First-principles data

Ge2ON2(110)/AlP(110) stack | r2SCAN+rVV10 with HSE06 band edges | valence offset (film less substrate) -1.69 eV | conduction offset (film less substrate) 0.50 eV
SrSnO3(010)/SrTiO3(100) stack | r2SCAN+rVV10 with HSE06 band edges (remark: this method missed its lab check) | valence offset (film less substrate) -0.50 eV | conduction offset (film less substrate) -0.26 eV
P-3m1 CaMg2As2(0001) on Fm-3m Rb2PbCl6(111) | r2SCAN+rVV10 with HSE06 band edges | valence offset (film less substrate) 1.52 eV | conduction offset (film less substrate) 1.08 eV
Pr2O2S(0001)/hexagonal MoTe2(0001) stack | r2SCAN+rVV10 with HSE06 band edges (remark: 4f levels left out) | valence offset (film less substrate) -0.50 eV | conduction offset (film less substrate) 2.16 eV